When the reaction chd* → cyclo[CH2CHCHCHCHCH]* + H* on Si/Ti-terminated C54-TiSi2(131) (axes a < b < c) (chd: 1,3-cyclohexadiene) is calculated with harmonic transition-state theory on optB88-vdW//rev-vdW-DF2 (remark: the same calculation in rev-vdW-DF2 missed its lab check on barriers), the log10(k$_{1}$/s⁻¹), forward step, T = 200 °C is 7.5, the log10(k$_{1}$/s⁻¹), forward step, T = 300 °C is 8.4, the log10(k$_{1}$/s⁻¹), forward step, T = 400 °C is 9.0, the log10 of the site-normalized backward rate constant in s⁻¹ at unit coverages, 300 °C is 9.3 and the base-10 logarithm of the reactive sticking coefficient at 300 °C is 0.0.
When CH$_{3}$CH$_{2}$CH$_{2}$CH$_{2}$* → CH$_{3}$CH$_{2}$CH$_{2}$CH* + H* on Al/Cu-terminated η2-CuAl(001) (axes b < c < a) is calculated with harmonic transition-state theory on optB88-vdW//rev-vdW-DF2 (remark: the same calculation in rev-vdW-DF2 missed its lab check on barriers; the barrier may be too low, as DFT didn't follow the whole path), the log10(k$_{1}$/s⁻¹), forward step, T = 200 °C is -6.3, the log10(k$_{1}$/s⁻¹), forward step, T = 300 °C is -3.0, the log10(k$_{1}$/s⁻¹), forward step, T = 400 °C is -0.6 and the log10 of the site-normalized backward rate constant in s⁻¹ at unit coverages, 300 °C is 0.2.
When the reaction HfCp2* + H* → Hf(Cp)* + CpH* on Hf/N-terminated HfN(100) is calculated with harmonic transition-state theory on rev-vdW-DF2 (remark: this method missed its lab check on barriers; only an estimate, as no saddle converged), the log10(k$_{f}$/s⁻¹) at 200 °C, per site at unit coverages is -15.9, the log10(k$_{f}$/s⁻¹) at 300 °C, per site at unit coverages is -10.8, the log10(k$_{f}$/s⁻¹) at 400 °C, per site at unit coverages is -7.1 and the log10 of the site-normalized backward rate constant in s⁻¹ at unit coverages, 300 °C is -2.0.
When the reaction CHNH* → CH* + NH* on Al/Ru-terminated RuAl(110) is calculated with harmonic transition-state theory on rev-vdW-DF2 (remark: this method missed its lab check on barriers), the log10(k$_{1}$/s⁻¹), forward step, T = 200 °C is 5.0, the log10(k$_{1}$/s⁻¹), forward step, T = 300 °C is 6.4, the log10(k$_{1}$/s⁻¹), forward step, T = 400 °C is 7.4 and the log10 of the site-normalized backward rate constant in s⁻¹ at unit coverages, 300 °C is 0.6.
We ran harmonic transition-state theory on rev-vdW-DF2 on Si$_{3}$H$_{8}$* → SiH$_{3}$SiH$_{2}$* + SiH$_{3}$* on Cl-precovered (6.9 nm⁻²) Ni/Si-terminated NiSi(111) (1.16 nm² cell) (remark: this method missed its lab check on clean surfaces' barriers; an adsorbed state may be short-lived) and found that its log10(k$_{1}$/s⁻¹), forward step, T = 200 °C is -8.8, its log10(k$_{1}$/s⁻¹), forward step, T = 300 °C is -5.3 and its log10(k$_{1}$/s⁻¹), forward step, T = 400 °C is -2.8.
When the reaction Ir(MeCp)(cod)* → Ir(MeCp)* + cod* on Ir(111) precovered with 1.2 (MeCp) per nm² (1.61 nm² cell, cod: 1,5-cyclooctadiene) is calculated with harmonic transition-state theory on rev-vdW-DF2 (remark: this method missed its lab check on clean surfaces' barriers; a lower path, on which other bonds change too, may exist; DFT didn't follow the whole path; may be too fast, as any rise to the separated fragments isn't counted), the log10(k$_{1}$/s⁻¹), forward step, T = 200 °C is -7.6, the log10(k$_{1}$/s⁻¹), forward step, T = 300 °C is -4.0, the log10(k$_{1}$/s⁻¹), forward step, T = 400 °C is -1.4 and the log10 of the probability of reaction per impinging gas molecule at 300 °C, provided the layer does not block it is -11.7.
When the reaction Ti(CH3)Cp2* → Ti(CH3)(Cp)* + (Cp)* on Si/Ti-terminated Ti5Si3(0001) is calculated with harmonic transition-state theory on rev-vdW-DF2 (remark: this method missed its lab check on barriers; the program warned about an electronic state; an adsorbate's ring lies on the surface, and has nearly left its metal; an earlier saddle may be higher), the log10(k$_{1}$/s⁻¹), forward step, T = 200 °C is 4.7, the log10(k$_{1}$/s⁻¹), forward step, T = 300 °C is 6.1 and the log10(k$_{1}$/s⁻¹), forward step, T = 400 °C is 7.1.
When the elementary step Rh(acac)(CO)$_{2}$* → Rh(CO)$_{2}$* + acac* over Rh(100) (acac: acetylacetonate) is calculated with harmonic transition-state theory on rev-vdW-DF2 (remark: this method missed its lab check on barriers), the log10(k$_{1}$/s⁻¹), forward step, T = 200 °C is 2.7, the log10(k$_{1}$/s⁻¹), forward step, T = 300 °C is 4.7, the log10(k$_{1}$/s⁻¹), forward step, T = 400 °C is 6.0, the log10 of the site-normalized backward rate constant in s⁻¹ at unit coverages, 300 °C is 5.1 and the base-10 logarithm of the reactive sticking coefficient at 300 °C is 0.0.
We ran harmonic transition-state theory on RPBE//rev-vdW-DF2 on the elementary step Mo(CO)3* → Mo(CO)2* + CO* over Mo/Si-terminated MoSi2(110) (tetragonal phase) (remark: no saddle, and the path may rise further) and found that its log10(k$_{1}$/s⁻¹), forward step, T = 200 °C is 9.2, its log10(k$_{1}$/s⁻¹), forward step, T = 300 °C is 10.0, its log10(k$_{1}$/s⁻¹), forward step, T = 400 °C is 10.6 and its log10 of the site-normalized backward rate constant in s⁻¹ at unit coverages, 300 °C is 5.3.
We ran harmonic transition-state theory on RPBE//rev-vdW-DF2 on the dissociation of adsorbed H$_{2}$O into OH* and H* on Ru(0001) bearing 1.3 1,5-cyclooctadiene per nm² (1.59 nm² cell, cod: 1,5-cyclooctadiene) and found that its log10(k$_{1}$/s⁻¹), forward step, T = 200 °C is 6.7, its log10(k$_{1}$/s⁻¹), forward step, T = 300 °C is 7.7, its log10(k$_{1}$/s⁻¹), forward step, T = 400 °C is 8.4 and its log10 of the site-normalized backward rate constant in s⁻¹ at unit coverages, 300 °C is 5.2.
When the decomposition of adsorbed SiHN(C(CH$_{3}$)(NCH$_{3}$))(CH$_{3}$) to adsorbed SiN(C(CH$_{3}$)(NCH$_{3}$))(CH$_{3}$) and adsorbed H over the Co/Si-terminated (110) surface of CoSi$_{2}$ is calculated with harmonic transition-state theory on rev-vdW-DF2 (remark: this method missed its lab check on barriers), the log10(k$_{1}$/s⁻¹), forward step, T = 200 °C is 5.4, the log10(k$_{1}$/s⁻¹), forward step, T = 300 °C is 6.8, the log10(k$_{1}$/s⁻¹), forward step, T = 400 °C is 7.7 and the log10 of the site-normalized backward rate constant in s⁻¹ at unit coverages, 300 °C is 2.0.
When the reaction Zr(C2H5)I3* + H* → ZrI3* + C2H6* on Al-terminated D023-ZrAl3(110) is calculated with harmonic transition-state theory on optB88-vdW//rev-vdW-DF2 (remark: the same calculation in rev-vdW-DF2 missed its lab check on barriers), the log10(k$_{f}$/s⁻¹) at 200 °C, per site at unit coverages is 5.3, the log10(k$_{f}$/s⁻¹) at 300 °C, per site at unit coverages is 6.8, the log10(k$_{f}$/s⁻¹) at 400 °C, per site at unit coverages is 7.8 and the log10 of the site-normalized backward rate constant in s⁻¹ at unit coverages, 300 °C is 5.3.
When the reaction Ni(CH2CHCH2)(Cp)* → Ni(Cp)* + CH2CHCH2* on Ni-terminated δ-Ni2Si(100) (axes b < a < c) precovered with 13.4 Si per nm² (1.05 nm² cell) is calculated with harmonic transition-state theory on RPBE//rev-vdW-DF2 (remark: the surface itself rearranges; may be too fast, as any rise to the separated fragments isn't counted), the log10(k$_{1}$/s⁻¹), forward step, T = 200 °C is 13.0, the log10(k$_{1}$/s⁻¹), forward step, T = 300 °C is 13.1, the log10(k$_{1}$/s⁻¹), forward step, T = 400 °C is 13.1 and the base-10 logarithm of the reactive sticking coefficient at 300 °C is 0.0.
When splitting of Al(CH$_{3}$)$_{3}$* into Al(CH$_{3}$)$_{2}$* and CH$_{3}$* on the (321) face of molybdenum with preadsorbed aluminum at 5.4 × 10¹⁴ cm⁻² (1.11 nm² cell) is calculated with harmonic transition-state theory on optB88-vdW//rev-vdW-DF2 (remark: the same calculation in rev-vdW-DF2 missed its lab check on clean surfaces' barriers; an adsorbed state may be short-lived; it may split as it lands; the barrier may be too low, as DFT didn't follow the whole path; may be too fast, as any rise to the separated fragments isn't counted), the log10(k$_{1}$/s⁻¹), forward step, T = 200 °C is 12.3, the log10(k$_{1}$/s⁻¹), forward step, T = 300 °C is 12.4 and the log10(k$_{1}$/s⁻¹), forward step, T = 400 °C is 12.4.
We ran harmonic transition-state theory on rev-vdW-DF2 on the reaction Al(CH3)2Cl* → Al(CH3)Cl* + CH3* on Al-terminated γ-TiAl(110) precovered with 17.5 Al per nm² (1.37 nm² cell) (remark: this method missed its lab check on clean surfaces' barriers; an adsorbed state may be short-lived; the barrier may be too high, as the path starts above the reactants' lowest state; may be too fast, as any rise to the separated fragments isn't counted) and found that its log10(k$_{1}$/s⁻¹), forward step, T = 200 °C is 6.6, its log10(k$_{1}$/s⁻¹), forward step, T = 300 °C is 7.6 and its log10(k$_{1}$/s⁻¹), forward step, T = 400 °C is 8.2.
We ran harmonic transition-state theory on optB88-vdW//rev-vdW-DF2 on the reaction SiH3CH3* → CH3* + SiH3* on Si-terminated IrSi(011) (axes b < a < c) precovered with 7.6 Si per nm² (1.57 nm² cell) (remark: the same calculation in rev-vdW-DF2 missed its lab check on clean surfaces' barriers; the surface itself rearranges) and found that its log10(k$_{1}$/s⁻¹), forward step, T = 200 °C is -5.7, its log10(k$_{1}$/s⁻¹), forward step, T = 300 °C is -2.8, its log10(k$_{1}$/s⁻¹), forward step, T = 400 °C is -0.8, its log10 of the site-normalized backward rate constant in s⁻¹ at unit coverages, 300 °C is -9.0 and its base-10 logarithm of the reactive sticking coefficient at 300 °C is -13.9.
We ran harmonic transition-state theory on RPBE//rev-vdW-DF2 on Cl transfer to the surface (NbCl$_{5}$* → NbCl$_{4}$* + Cl*) on the Si-terminated NbSi$_{2}$(10-12) slab with a preadsorbed I layer of 5.2 atoms nm⁻² (1.53 nm² cell) (remark: only an estimate, as no saddle converged; may be too fast, as any rise to the separated fragments isn't counted; the reactant is unbound in this method, so this means little) and found that its log10(k$_{1}$/s⁻¹), forward step, T = 200 °C is 7.8, its log10(k$_{1}$/s⁻¹), forward step, T = 300 °C is 8.4 and its log10(k$_{1}$/s⁻¹), forward step, T = 400 °C is 8.9.
When the dissociation of SiH$_{2}$F$_{2}$* into SiH$_{2}$F* and F* on the Si-terminated HfSi(210) surface (lattice parameters b < c < a) is calculated with harmonic transition-state theory on RPBE//rev-vdW-DF2 (remark: no saddle, as the path falls straight to the products), the log10(k$_{1}$/s⁻¹), forward step, T = 200 °C is 9.0, the log10(k$_{1}$/s⁻¹), forward step, T = 300 °C is 9.7, the log10(k$_{1}$/s⁻¹), forward step, T = 400 °C is 10.2, the log10 of the site-normalized backward rate constant in s⁻¹ at unit coverages, 300 °C is 8.2 and the base-10 logarithm of the reactive sticking coefficient at 300 °C is -1.6.
We ran harmonic transition-state theory on r2SCAN+rVV10//rev-vdW-DF2 on SiH$_{2}$Br$_{2}$* scission to SiH$_{2}$Br* + Br* on Si-terminated ZrSi$_{2}$ (021) (axis convention c < a < b) (remark: the same calculation in rev-vdW-DF2 missed its lab check on barriers; the saddle is mainly another motion than the bond's breaking) and found that its log10(k$_{1}$/s⁻¹), forward step, T = 200 °C is 10.5, its log10(k$_{1}$/s⁻¹), forward step, T = 300 °C is 10.9, its log10(k$_{1}$/s⁻¹), forward step, T = 400 °C is 11.2, its log10 of the site-normalized backward rate constant in s⁻¹ at unit coverages, 300 °C is -5.1 and its base-10 logarithm of the reactive sticking coefficient at 300 °C is -1.6.
When TiBr$_{4}$(ads) → TiBr$_{3}$(ads) + Br(ads) on Al-terminated Al$_{3}$Ti(110), C$_{2}$H$_{5}$-precovered at 5.7 nm⁻² (1.4 nm² cell) is calculated with harmonic transition-state theory on rev-vdW-DF2 (remark: this method missed its lab check on clean surfaces' barriers; the barrier may be too high, as the path starts above the reactants' lowest state; the program warned about an electronic state; the layer rearranges into a higher form than its reference, and a lower one may exist; only an estimate, as no saddle converged; may be too fast, as any rise to the separated fragments isn't counted), the log10(k$_{1}$/s⁻¹), forward step, T = 200 °C is -0.2, the log10(k$_{1}$/s⁻¹), forward step, T = 300 °C is 2.0, the log10(k$_{1}$/s⁻¹), forward step, T = 400 °C is 3.6 and the log10 of the probability of reaction per impinging gas molecule at 300 °C, provided the layer does not block it is -11.7.
When the reaction SiH3N(CH3)2* → N(CH3)2* + SiH3* on Si-terminated MnP-type RhSi(011) (axes b < a < c) precovered with 10.1 F per nm² (1.58 nm² cell) is calculated with harmonic transition-state theory on r2SCAN+rVV10//rev-vdW-DF2 (remark: the same calculation in rev-vdW-DF2 missed its lab check on clean surfaces' barriers; the surface itself rearranges; the layer rearranges into a lower form than its reference; it may split as it lands; the layer has a lower arrangement that the search missed; the barrier may be far too high, as the path may not begin at the reactant's lowest pose; counts from the reactant's rearranged layer; the top may be too high, as its layer is in a higher form than the reactant's; may include a further rebuilding of the surface; only an estimate, as no saddle converged; may be too fast, as any rise to the separated fragments isn't counted; further bonds break past the saddle), the log10(k$_{1}$/s⁻¹), forward step, T = 200 °C is 9.4, the log10(k$_{1}$/s⁻¹), forward step, T = 300 °C is 9.8 and the log10(k$_{1}$/s⁻¹), forward step, T = 400 °C is 10.1.
When the surface reaction SiH$_{2}$Cl$_{2}$* → SiH$_{2}$Cl* + Cl* on the (110) face of CsCl-type RuSi with mixed Ru–Si termination and 3.1 preadsorbed PF$_{3}$ per nm² (0.97 nm² cell) is calculated with harmonic transition-state theory on rev-vdW-DF2 (remark: this method missed its lab check on clean surfaces' barriers; it may split as it lands; the barrier may be too high, as the path starts above the reactants' lowest state), the log10(k$_{1}$/s⁻¹), forward step, T = 200 °C is 4.1, the log10(k$_{1}$/s⁻¹), forward step, T = 300 °C is 5.6 and the log10(k$_{1}$/s⁻¹), forward step, T = 400 °C is 6.6.
We ran harmonic transition-state theory on RPBE//rev-vdW-DF2 on the reaction Ni(acac)* → Ni(CH3C(O)CHC(CH2)O)* + H* on Si-terminated NiSi2(111) (acac: acetylacetonate) (remark: the barrier may be too low, as DFT didn't follow the whole path) and found that its log10(k$_{1}$/s⁻¹), forward step, T = 200 °C is 5.7, its log10(k$_{1}$/s⁻¹), forward step, T = 300 °C is 7.0, its log10(k$_{1}$/s⁻¹), forward step, T = 400 °C is 7.9 and its log10 of the site-normalized backward rate constant in s⁻¹ at unit coverages, 300 °C is 6.6.
When the reaction NiCpN* → Ni(Cp)* + N* on Al-terminated NiAl(100) is calculated with harmonic transition-state theory on r2SCAN+rVV10//rev-vdW-DF2 (remark: the same calculation in rev-vdW-DF2 missed its lab check on barriers), the log10(k$_{1}$/s⁻¹), forward step, T = 200 °C is 7.8, the log10(k$_{1}$/s⁻¹), forward step, T = 300 °C is 8.7, the log10(k$_{1}$/s⁻¹), forward step, T = 400 °C is 9.3 and the log10 of the site-normalized backward rate constant in s⁻¹ at unit coverages, 300 °C is -5.6.
We ran harmonic transition-state theory on RPBE//rev-vdW-DF2 on Zn(C$_{2}$H$_{5}$)$_{2}$* + WCl$_{5}$* → Zn(C$_{2}$H$_{5}$)$_{2}$Cl* + WCl$_{4}$* on W(110) (remark: only an estimate, as no saddle converged) and found that its log10(k$_{f}$/s⁻¹) at 200 °C, per site at unit coverages is 5.6, its log10(k$_{f}$/s⁻¹) at 300 °C, per site at unit coverages is 6.7 and its log10(k$_{f}$/s⁻¹) at 400 °C, per site at unit coverages is 7.5.
When RhCl3* → RhCl2* + Cl* on Rh-precovered Al/Rh-terminated RhAl(110) (15.8 Rh/nm²) (A = 1.01 nm²) is calculated with harmonic transition-state theory on RPBE//rev-vdW-DF2 (remark: the surface itself rearranges; it may split as it lands; may be too fast, as any rise to the separated fragments isn't counted), the log10(k$_{1}$/s⁻¹), forward step, T = 200 °C is 11.9, the log10(k$_{1}$/s⁻¹), forward step, T = 300 °C is 12.1 and the log10(k$_{1}$/s⁻¹), forward step, T = 400 °C is 12.2.
We ran harmonic transition-state theory on RPBE//rev-vdW-DF2 on the reaction Al(N(CH3)2)3* → Al(N(CH3)2)2* + N(CH3)2* on Al/Cu-terminated θ-CuAl2(101) and found that its log10(k$_{1}$/s⁻¹), forward step, T = 200 °C is 9.2, its log10(k$_{1}$/s⁻¹), forward step, T = 300 °C is 9.9, its log10(k$_{1}$/s⁻¹), forward step, T = 400 °C is 10.4, its log10 of the site-normalized backward rate constant in s⁻¹ at unit coverages, 300 °C is 10.7 and its base-10 logarithm of the reactive sticking coefficient at 300 °C is -3.3.